With vdW-DF, we obtain for a sheet of CrNbS2Se2 (P2/m) (2 layers) a work function of 5.40 eV. Calculations on C54 TiSi2(001) (No. 70) (film thickness 4.3 Å) with DFT-PBE yield a work function of 3.97 eV. Experiment gives TiSi2 (Fddd) a work function of 4 eV. Calculations on orthorhombic HfPdSi(010) (No. 62) (film thickness 3.9 Å) with DFT-PBEsol yield a work function of 4.44 eV. Calculations on the (110) surface of Hf3AlN (Cmcm) (6.3 Å film) with RPBE yield a work function of 2.92 eV. With DFT-r2SCAN, we obtain for the (110) surface of Ta3Ti (Fm-3m) (7.0 Å film) a work function of 4.83 eV. Calculations on the (110) surface of CoPdGeSi (P4mm) (9.3 Å film) with DFT-PBE yield a work function of 4.72 eV. With DFT-PBEsol, we obtain for the (11-20) surface of AgAl6 (R-3) (7.5 Å film) a work function of 4.20 eV. Calculations on a two-dimensional (2D) nanosheet of rhombohedral FeBi2Se4 (No. 166) (1-layer-thick film) with DFT (LDA) yield a work function of 5.13 eV. With DFT-PBEsol, we obtain for orthorhombic Cu2GeSe3(010) (film thickness 17.8 Å) a work function of 4.88 eV. With DFT (LDA), we obtain for rhombohedral Al2CS(11-20) (No. 160) (film thickness 5.2 Å) a work function of 4.42 eV. Calculations on orthorhombic Hf2TiC3(010) (No. 71) (film thickness 4.5 Å) with DFT-PBEsol (remark: doubtful) yield a work function of 3.30 eV. With DFT-PBEsol, we obtain for the (100) surface of Pt2GeSi (Pmma) (9.8 Å film) a work function of 4.88 eV. With DFT-r2SCAN, we obtain for bcc Au(001) (film thickness 14.9 Å) a work function of 4.87 eV. Measurements on Au (fcc, Fm-3m) find a work function of 5.47 eV (single crystal, (001) face). Calculations on a (10-11) surface slab of In (~12 Å thick, outermost In replaced by Sb) with r2SCAN+rVV10 yield a work function of 4.69 eV. Calculations on orthorhombic TiIrSi2(010) (No. 26) (film thickness 9.3 Å) with DFT-PBE yield a work function of 4.80 eV. Calculations on orthorhombic MnP(100) (No. 62) (film thickness 10.4 Å) with DFT-r2SCAN (remark: doubtful) yield a work function of 4.96 eV. With DFT-PBE, we obtain for trigonal RuCu2Al6(10-10) (No. 164) (film thickness 3.5 Å) a work function of 4.07 eV. Calculations on rhombohedral ThPb(11-20) (No. 166) (film thickness 8.7 Å) with DFT-PBEsol yield a work function of 3.27 eV. Calculations on monoclinic Cu3Al2(001) (No. 12) (film thickness 4.2 Å) with DFT-PBE yield a work function of 4.31 eV. With DFT-PBEsol, we obtain for rhombohedral RuCuAl4(11-20) (No. 166) (film thickness 4.1 Å) a work function of 4.40 eV. Calculations on tetragonal WSi2(101) (No. 139) (film thickness 6.0 Å) with AM05 yield a work function of 4.89 eV. Measurements on WSi2 (I4/mmm) find a work function of 4.62 eV. With DFT-r2SCAN, we obtain for orthorhombic PtCu4(001) (No. 71) (film thickness 6.5 Å) a work function of 4.45 eV. Calculations on cubic ZrC(001) (film thickness 9.3 Å) with DFT-PBE yield a work function of 3.92 eV. Measurements on ZrC (Fm-3m) find a work function of 3.8 eV. Calculations on tetragonal CaFeCoP2(100) (No. 119) (film thickness 5.7 Å) with PBE+D2 (remark: doubtful) yield a work function of 4.04 eV.